At the DFT (PBEsol) level, Cd4ZnSe5 (space group No. 82) shows a hole mass (harmonic mean over directions) of 0.148 m_e, a shear modulus (Hill average) of 17.50 GPa, a Young's modulus (Hill average) of 47.45 GPa, an elastic constant C11 of 73.58 GPa and an elastic constant C12 of 42.58 GPa.
At the DFT (r2SCAN) level, Al2ScInN4 (space group No. 119) (keeping the YScAl2N4 lattice) shows a hole mass (harmonic mean over directions) of 0.407 m_e.
At the EV93 level, C10H10Br2N2 (space group No. 2) (at 2 GPa) (remark: doubtful) shows a hole mass (harmonic mean over directions) of 3.037 m_e.
According to DFT (PBEsol), Zn3MgSe3Te (space group No. 160) has a hole mass (harmonic mean over directions) of 0.255 m_e.